Simulation summary

palladium nickel telluride Pd2NiTe4 (space group C2/m, No. 12) / r²SCAN / separation of the closest pair of atoms 2.642 Å
WIr, (110) film, about 8 Å thick ({100} on the underlying cubic axes) / mBEEF / DOS near E_F (about ±0.2 eV) 0.875 states/eV per atom
Ca2PtAu (space group P4/mmm), (110) surface, 7.4 Å film / r²SCAN+SOC / vacuum work function 3.13 eV
MgYAl (space group P63/mmc) / r²SCAN / cell length a 5.072 Å / c-axis lattice parameter 6.174 Å / mass density 3.384 g/cm³ / mean nearest-neighbor separation 2.981 Å / separation of the closest pair of atoms 2.928 Å